Q: What does r²SCAN+rVV10 give for InCuLa₂Se₅ [Cmc2₁]?
A: The rigidity modulus is 32 GPa and the E-modulus is 83 GPa.

Task: estimate the r2SCAN result for PdSbTe [P2₁3].
Answer: density 8.18 g/cc, E_compound − E_competing phases -34 meV/atom, cohesive energy 3.35 eV per atom and N(E_F) 0.44 per eV per atom

Q: What does GW (G₀W₀@r²SCAN) give for GaAsO₃ [R3̄] (start: r²SCAN)?
A: The calculated VBM–CBM gap is 5.97 eV.

Q: What does r2SCAN give for RuMg₂ [I4/mmm]?
A: The total magnetic moment per atom is 0.00 μB/atom.

Task: estimate the r2SCAN result for Fe₂NaCsO₄ [C222₁].
Answer: total magnetic moment per atom 0.00 μB/atom

Task: estimate the HSEsol result for Au₅RbFr₄ [P4/m].
Answer: calculated VBM–CBM gap 0.80 eV

Q: What does r²SCAN+U give for Re₂FeMnO₈ [P1̄]?
A: The ΔH_f is -1.82 eV per atom.

Q: What does r²SCAN+U with independent particles and HSE06's gap, where absorption reaches 1 per μm give for Li2CoSiO4 [I-42m] (gap: HSE06, wavelength: 589, thickness: 500) (remark: by direct transitions alone, 0.17 eV above the indirect gap)?
A: The threshold energy hν for an absorption coefficient of 1 per micron is 4.75 eV.

Task: estimate the r2SCAN result for OsW [P4/mmm].
Answer: rigidity modulus 169 GPa and E-modulus 438 GPa

Task: estimate the r2SCAN result for Mg₇LaKAs₆ [R3].
Answer: density 3.70 g/cc, E_compound − E_competing phases 19 meV/atom and cohesive energy 3.19 eV per atom

Task: estimate the r2SCAN result for La4SbTe7 [P-4m2].
Answer: rigidity modulus 30 GPa and E-modulus 76 GPa

As measured, CoTiO3 (rhombohedral, corundum-related) has a Néel temperature of 38 K.
Task: estimate the r²SCAN+U fit to orders, Monte Carlo result for cobalt titanate [R3c] (transition: Néel).
Answer: antiferromagnetic ordering temperature T_N by total-energy mapping 30 K